First-principles data

Crystal  Symmetry  Case  Method  Result
cubic Co1 Ge1 Sn1  F-43m  -  HISS  D(E) averaged from about 0.2 eV below to about 0.2 eV above EF 0.390 states/eV per atom; average vF 7.992 10⁵ m/s
Au4Si  I-42m  -3% uniaxial strain along [110]  DFT-PBEsol  wavenumber of the lowest-lying optical phonon at the Brillouin zone centre (negative if imaginary) 29.95 cm-1
Cu2NiSnS4  I-4  -  DFT-PBEsol  cell volume per atom 18.4 Å^3/atom
CdSn2O5  Cmcm  -  SevenNet-l3i5 (machine-learned potential)  incompressibility 130 GPa